Calculated properties

| crystal | symmetry | case | theory | remark | result |
|---|---|---|---|---|---|
| gallium nitride | - | Al-on-Ga substitution complexed with a N interstitial, charge +2, spin 1/2, about C1 symmetry, nucleus: Ga with 4 N at 1.88 to 2.12 Å, 2.62 Å from the atom with the most spin | r²SCAN on HSE06 geometries | - | ⁶⁹Ga quadrupole coupling constant 78.0 MHz; local spin population from Voronoi analysis 0.023 electrons |
| β-gallium oxide | - | O interstitial, charge +1, spin 1/2, about C1 symmetry, nucleus: Ga with 4 O at 1.79 to 2.05 Å, 2.39 Å from the atom with the most spin | DD-PBE0 on HSE06 geometries | - | ⁶⁹Ga quadrupole coupling constant 77.7 MHz; local spin population from Voronoi analysis -0.002 electrons |
| IGZO | No. 10 | Si-on-Ga substitution complexed with a Zn vacancy, Ga and Zn ordered in rows, charge 0, spin 1/2, about C1 symmetry, nucleus: Ga with 4 O at 1.83 to 1.88 Å, 2.45 Å from the atom with the most spin | HSE06 | this charge is never the stable one | ⁶⁹Ga quadrupole coupling constant -17.9 MHz; asymmetry parameter of the electric-field-gradient (EFG) tensor 0.55; local spin population from Voronoi analysis -0.005 electrons; site-projected net spin of s character (PAW sphere) -0.003 electrons; local p-channel spin population (PAW-sphere projection) -0.005 electrons; d-orbital spin population in the atom's PAW sphere 0.002 electrons |